Simulation summary

Ta(NtBu)(NEt2)3 adsorbed on bare Ge(100), with buckled dimers (p(2×2)), intact molecule, surface coverage 0.39 nm^-2 by r2SCAN+rVV10 => adsorbate charge state from Bader charge analysis (net charge, electron gain negative) 0.16 e, adsorbate-induced shift of the vacuum level -1.16 eV
TaF5 adsorbed on a free monolayer of MoS2, coverage 0.72 per nm², intact by r2SCAN+rVV10 => adsorbate charge state from Bader charge analysis (net charge, electron gain negative) -0.10 e, adsorbate-induced shift of the vacuum level 0.24 eV